Computed values

interstitial Al in amorphous MgAl<sub>2</sub>O<sub>4</sub>, in the +3 charge state, mean over the most stable site of each cell | DFT (r2SCAN) (remark: this method missed its lab check; a learned potential made the glass) | minimum interatomic distance to Al: 1.76 angstrom
amorphous SiO<sub>2</sub> surface bearing 4.1 OH groups per nm², reaction O-H* + Hf(NMe2)4 → O-Hf(NMe2)3* + HNMe2 (Hf(NMe2)4 = tetrakis(dimethylamido)hafnium) at a full inhibitor layer of trimethoxy(propyl)silane (bound by Si(nPr)(OMe)3 + H* → SiC5H13O2* + CH4O; 2.8 per nm²), less one molecule per cell,, 1.45 nm² supercell | HSE06-D3(BJ)//r²SCAN+rVV10 (remark: not checked against measurements; one patch of a glass that a learned potential made; the slab has a lower form) | E<sub>TS</sub> relative to the separated reactants: -0.75 eV | ΔE‡ (from the adsorbed state): 0.12 eV | ΔE<sub>rxn</sub> (separated reactants → adsorbed products): -1.77 eV | reaction energy between isolated reactants and isolated products: -1.13 eV
IrAl (Pm-3m), Fe on Ir's site at the antiphase boundary on (110), with a shift of 1/2[1-11], after sliding sideways from the ideal structure | RPBE on r²SCAN geometries (remark: not checked against measurements; the reference site may not be converged; the guest's magnetic state differs between sites) | E<sub>seg</sub> at the site nearest the fault plane, negative for binding: 0.523 eV | minimum segregation energy among sites near the fault, negative if attractive: 0.231 eV
bixbyite indium sesquioxide, F<sub>i</sub>, charge state -1 | DFT-PBEsol | fluorine–oxygen separation for the 4th to 6th closest neighbouring oxygen atoms: 2.55 angstrom | k<sub>stretch</sub>(F–O) for the 4th–6th nearest O: 3.1 eV/Å²
amorphous porous organosilicate (SiCOH) with a 2:3 molar ratio of methyl groups to silicon (Si<sub>27</sub>C<sub>18</sub>O<sub>45</sub>H<sub>54</sub> structural model), reaction Si-CH3 + HF → Si-F + CH4 of one molecule with one Si-CH3 bond, transition state for one representative 1.84 Å Si–C bond, attacked Si coordinated by 3 O and 1 C, leaving C by 3 H and 1 Si at 111°, 111° and 111° to that bond | r²SCAN+rVV10 (remark: the glass is a bond-switching model) | Bader charge on Si at the site of attack: 3.20 e | Bader charge on the leaving C atom: -0.70 e | Bader charge of the molecule-derived F: -0.80 e | AIM charge on the hydrogen atom being transferred: 0.43 e
amorphous InGaZnO4 of low density (5.53 g/cm³), O atom (bonded to 1 In, 1 Ga and 1 Zn; 3.10 Å from the defect) at an O vacancy (charge 0; the missing O was bonded to 2 In and 2 Ga; nearest metals Ga at 1.7 Å, In at 1.8 Å, In at 2.4 Å, Ga at 2.5 Å and In at 3.3 Å) | DFT (r2SCAN) (remark: not checked against measurements; a learned potential made the glass; with the core hole its sign may differ) | initial-state contribution to the O 1s binding energy shift from the average over O atoms in the defect-free film: -0.24 eV | O 1s binding energy shift without final-state effects, relative to the same atom in the absence of the defect: -0.13 eV
CaZrO<sub>3</sub> with the perovskite structure, (001)-oriented film under -2% biaxial strain, space group P21/m | DFT (LDA) (remark: not checked against measurements) | elastic strain energy relative to the stress-free state: 51.6 meV per formula unit | ⟨σ<sub>∥</sub>⟩ (tension positive): -6.8 GPa
the reaction SiCl2* → SiCl* + Cl* on Ni(111) | optB88-vdW//rev-vdW-DF2 (remark: the same calculation in rev-vdW-DF2 missed its lab check) | E<sub>TS</sub> − E<sub>IS</sub>, with the adsorbed reactant as initial state: 0.14 eV | transition-state energy relative to the gas-phase reactant: -2.66 eV
*Al(CH<sub>3</sub>)<sub>3</sub>Cl + *Rh(PF<sub>3</sub>)<sub>2</sub> → *Rh(CH<sub>3</sub>)(PF<sub>3</sub>)<sub>2</sub> + *Al(CH<sub>3</sub>)<sub>2</sub>Cl on the mixed Al/Rh-terminated RhAl(110) surface | harmonic transition-state theory on rev-vdW-DF2 (remark: this method missed its lab check on barriers; a pose with a barely broken bond is lower; only an estimate, as no saddle converged; further bonds break past the saddle) | log10 of the forward rate coefficient in s⁻¹ per surface site at 200 °C, for unit coverages of the reactants: -1.1 | log10 of the forward rate coefficient in s⁻¹ per surface site at 300 °C, for unit coverages of the reactants: 1.3 | log10 of the forward rate coefficient in s⁻¹ per surface site at 400 °C, for unit coverages of the reactants: 3.1
regular Zn–O bond near the interface between amorphous InGaZnO<sub>4</sub> and amorphous HfO<sub>2</sub> on top of it, 0.4 Å into the amorphous HfO2 from interface 1, total charge 0, reaction: Zn-O + H2 → Zn-H + H-O | HSE06 + transition-state theory with a kT/h prefactor (remark: one path at one site in one model; the reactants have a lower arrangement; not checked against measurements) | log10 of the ZPE-corrected forward rate constant in s⁻¹ at 125 °C: 4.5 | log10 of the ZPE-corrected forward rate constant in s⁻¹ at 400 °C: 8.2
H interstitial near the interfaces of a ZrO<sub>2</sub>/SiO<sub>2</sub>/Si(001) gate stack, interface 1 (upper (001) face of Si, against SiO<sub>2</sub>), 6.5 Å deep in Si, 2 bonded Si neighbours when charged +1, 1 when charged -1 | TASK (remark: one site in one model; shallow levels aren't counted; its depth differs with its charge) | charge state of lowest formation energy with E<sub>F</sub> at the silicon valence band edge: 1 e | q at E<sub>F</sub> = E<sub>CBM</sub> of Si: -1 e
gas-phase dissociative electron attachment e⁻ + HfEtCl → HfCl⁻ + C2H5 | CCSD(T)//ωB97X-D3(BJ) (remark: not checked against measurements; the spin-orbit correction may lower a closed shell slightly too much) | E<sub>th</sub> (thermochemical, 0 K): 2.55 eV
monoclinic HfO2 (P21/c), Zr on Hf's site, net spin 0 μB at charge 0 and 1 μB at charge -1 | DFT (r2SCAN) (remark: one charge would lose its carrier to a band; the host also self-traps holes; such energies were too low in their lab check) | vertical luminescence energy for valence-band hole capture, initial defect charge -1: 4.13 eV
gas-phase dissociation CuF(vtms) → Cu(vtms) + F, vtms: vinyltrimethylsilane | B2GP-PLYP-D3(BJ)//ωB97X-D3(BJ) (remark: not checked against measurements) | energy required to break the bond at T = 0 K: 5.86 eV
bare Ru(0001) surface, reaction [C2F3O2]* + Hf(NMe2)4 → NMe2* + [C2F3O2]Hf(NMe2)3* (Hf(NMe2)4 = tetrakis(dimethylamido)hafnium) at a full inhibitor layer of CF3COOH (bound by CF3COOH → C2O2F3* + ½ H2; 6.3 per nm²), 1.57 nm² supercell | rev-vdW-DF2//r²SCAN+rVV10 (remark: not checked against measurements; from a constrained structure, not a true saddle; its electronic state is in doubt; the adsorbed precursor is ionized, so this holds only at about one per cell) | ΔE‡ (from the adsorbed state): 6.56 eV
SiBr<sub>3</sub>CH<sub>3</sub>(ads) on Si-terminated MoSi<sub>2</sub>(112), tetragonal phase | RPBE//rev-vdW-DF2 (remark: the same calculation in rev-vdW-DF2 missed its lab check) | adsorption energy ΔE<sub>ads</sub> (exothermic negative): 0.22 eV | formation energy ΔE<sub>f</sub> with respect to gaseous CH<sub>4</sub>, SiH<sub>4</sub>, HBr and H<sub>2</sub>: -1.65 eV
amorphous Al<sub>2</sub>O<sub>3</sub> surface bearing 7.2 OH groups per nm², reaction O-H* + MoOCl4 → O-MoOCl3* + HCl at a full inhibitor layer of butylphosphonic acid (bound by BuPO3H2 + OH* → PC4H10O3* + H2O; 5.4 per nm²), less one molecule per cell,, 1.11 nm² supercell | optB88-vdW//r²SCAN+rVV10 (remark: not checked against measurements; from a constrained structure, not a true saddle; one patch of a glass that a learned potential made; the reference layer relaxed to a lower form; the slab has a lower form; the true top may be higher) | E<sub>TS</sub> relative to the separated reactants: 0.88 eV | ΔE‡ (from the adsorbed state): 1.99 eV | inhibitor-induced shift in transition-state energy (inhibited minus uninhibited surface, each at its best site): 2.08 eV
Ir(111) with adsorbed CH<sub>3</sub>CNHCH<sub>2</sub> | rev-vdW-DF2 | net Bader charge of the adsorbate: 0.06 e | ΔΦ<sub>ads</sub> at an area of 1.03 nm² per adsorbate: -1.36 eV | top harmonic vibrational frequency of the adsorbed species: 3356 1/cm
β-trisilicon tetranitride, vanadium on the Si site, q = -1, S = 2/2, without phonon–carrier scattering, n<sub>def</sub> = 1×10²⁰ cm⁻³ | PBEsol (partly with r²SCAN force constants) + T-matrix and Boltzmann transport (remark: the same calculation in r2SCAN missed its lab check on dopants that give free carriers; the defect's scattering is probably a little low; leaves out scattering by the defect's spin or reorientation; this method makes the pure crystal's conductivity far too high) | ⟨τ<sub>ph</sub>-def⁻¹⟩ at 2 THz: 1.9 ns⁻¹ | ⟨τ<sub>ph</sub>-def⁻¹⟩ at 3 THz: 29 ns⁻¹ | ⟨τ<sub>ph</sub>-def⁻¹⟩ at 4 THz: 140 ns⁻¹ | ⟨τ<sub>ph</sub>-def⁻¹⟩ at 6 THz: 190 ns⁻¹ | ⟨τ<sub>ph</sub>-def⁻¹⟩ at 8 THz: 160 ns⁻¹ | ⟨τ<sub>ph</sub>-def⁻¹⟩ at 12 THz: 110 ns⁻¹
amorphous Ta<sub>2</sub>O<sub>5</sub> with 4.7 OH groups per square nanometer, reaction O-H* + TiCl4 → O-TiCl3* + HCl (first ligand exchange), 1.27 nm² surface cell | transition-state theory on r²SCAN+rVV10 (remark: this method missed its lab check on barriers; a lower path may exist; one patch of a glass that a learned potential made) | log10[k(100 °C)/s⁻¹], starting from the adsorbed state: 5.5 | log10[k(200 °C)/s⁻¹], starting from the adsorbed state: 7.2 | log10[k(300 °C)/s⁻¹], starting from the adsorbed state: 8.2 | log10[k(400 °C)/s⁻¹], starting from the adsorbed state: 9.0
TiN(100) (clean surface), C atom (bonded to 4 C) of intact adsorbed tBuCOOH, areal coverage of 0.86 per square nanometer | RPBE ΔSCF on r²SCAN+rVV10 geometries (remark: not checked against measurements; at best metastable, as a reacted form is lower; the hole is probably overscreened in this small cell) | core-level C 1s binding-energy shift (relative to C bonded to 4 C in gaseous tBuCOOH, after adding the adsorbate-free surface's work function): -2.42 eV
the gas-phase dissociative ionization e⁻ + PMe2(iPr) → PMe2⁺ + iPr + 2 e⁻ | r²SCAN-D4//ωB97X-D3(BJ) (remark: not checked against measurements) | E<sub>th</sub> (thermochemical, 0 K): 10.60 eV
ordered Hf<sub>0.5</sub>Zr<sub>0.5</sub>O<sub>2</sub> (Pc), W<sub>Hf</sub>, net spin moment: 2 μB for charge -2, 1 μB for charge -3 | DD-r²SCAN (remark: one charge is never the lowest (negative U); such values missed their lab check) | vertical electron photoionization energy of the defect in charge state -3: 2.16 eV
epitaxial Pt strained to the in-plane lattice of Ta(100) | DFT-PBEsol (remark: the same calculation in r2SCAN+rVV10 missed its lab check on wetting; the program warned about an electronic state) | adsorption energy per atom of the first monolayer, free-atom reference (positive = exothermic): 8.11 eV